First-principles data

With DD-PBE0 on HSE06 geometries, we obtain for a B–O defect pair (B_Ga–O_As) in AsGa (charge 0, spin 1/2, about C3v symmetry, nucleus: As with 1 B at 2.06 Å and 3 Ga at 2.47 to 2.49 Å, 2.06 Å from the atom with the most spin, mean of 3 alike) (remark: this charge is never the stable one) a quadrupole coupling constant e²qQ/h of ⁷⁵As of 8.08 MHz and a net unpaired spin inside the atomic Voronoi polyhedron of 0.005 electrons.